{"formula": "Ag2V3S6Se", "sg": "P-62m", "case": "(10-10) surface, 4.7 Å film", "xc": "PBEsol", "work function φ [eV]": 4.86}
{"formula": "trigonal YSc2S3 (10-10) surface", "sg": "P-3m1, no. 164", "case": "d_slab = 12.9 Å", "xc": "LDA", "work function φ [eV]": 3.86}
{"formula": "trigonal Nb4V2Mo3 (11-20) surface", "sg": "P-3m1, no. 164", "case": "d_slab = 6.7 Å", "xc": "vdW-DF-cx", "work function φ [eV]": 4.28}
{"formula": "triclinic Ag7Cu2 (100) surface", "sg": "P-1, no. 2", "case": "d_slab = 4.8 Å", "xc": "PBEsol", "remark": "doubtful: a label or description may not fit the structure that was computed", "work function φ [eV]": 4.25}
{"formula": "monoclinic Sr2GaSbP (100) surface", "sg": "P2_1/m, no. 11", "case": "d_slab = 7.0 Å", "xc": "HSE06", "remark": "doubtful", "work function φ [eV]": 2.78}
{"formula": "tetragonal TiVAl2 (100) surface", "sg": "I4/mmm, no. 139", "case": "d_slab = 9.6 Å", "xc": "r²SCAN+D3(BJ)-ATM", "work function φ [eV]": 4.23}
{"formula": "orthorhombic TaW2Mo (010) surface", "sg": "Imm2, no. 44", "case": "d_slab = 9.0 Å", "xc": "vdW-DF3-opt1", "work function φ [eV]": 4.86}
{"formula": "AuIn4Sb", "sg": "R-3m", "case": "(11-20) surface, 4.6 Å film", "xc": "r2SCAN", "remark": "doubtful", "work function φ [eV]": 4.25}
{"formula": "tetragonal MgTaPt2 (110) surface", "sg": "P4/mmm, no. 123", "case": "d_slab = 12.1 Å", "xc": "LDA", "work function φ [eV]": 4.73}
{"formula": "tetragonal BaAu2InSn (110) surface", "sg": "P4/nmm, no. 129", "case": "d_slab = 7.3 Å", "xc": "PBEsol", "work function φ [eV]": 3.64}
{"formula": "monoclinic Zr2TaSnSe8", "sg": "Pm, no. 6", "case": "2D form, 2L", "xc": "rev-vdW-DF2", "work function φ [eV]": 5.48}
{"formula": "Fe3Ge", "sg": "Pm-3m", "case": "(311) surface, 5.4 Å film", "xc": "PBEsol", "work function φ [eV]": 4.41}
{"formula": "tetragonal Cr3NAs (100) surface", "sg": "I4/mcm, no. 140", "case": "d_slab = 5.3 Å", "xc": "r2SCAN", "remark": "doubtful: the cells may be in different spin or electronic states, so their differences needn't come from the stated change", "work function φ [eV]": 3.54}
{"formula": "orthorhombic LaRhIn2 (001) surface", "sg": "Cmcm, no. 63", "case": "d_slab = 7.9 Å", "xc": "optB88-vdW", "work function φ [eV]": 3.97}
{"formula": "monoclinic AuSn3Sb (001) surface", "sg": "P2_1/c, no. 14", "case": "d_slab = 12.0 Å", "xc": "WC", "work function φ [eV]": 3.94}
{"formula": "orthorhombic IrIn2BiO8 (010) surface", "sg": "Cmmm, no. 65", "case": "d_slab = 10.4 Å", "xc": "PBEsol", "remark": "not the ground state", "work function φ [eV]": 6.18}